Q: What does r2SCAN+rVV10 give for the band of the antisymmetric C-H stretch of CH3 bonded to Si (18 modes per cell) on amorphous SiO2 slab terminated with 2.1 O-Si(CH3)3 and 2.1 OH per nm² of surface (lateral cell size 1.5 nm²) (remark: such values missed their lab check in r2SCAN+rVV10; one small patch, and a learned potential made the glass)?
A: The ω_harm (lowest mode of the band) is 3084 cm^-1 and the harmonic wavenumber of the highest mode in the band is 3115 cm^-1.